First-principles data

MACE-MPA-0 (machine-learned potential) gives orthorhombic Hf3SiO8 in No. 71 a heat of formation of -3.37 eV per atom.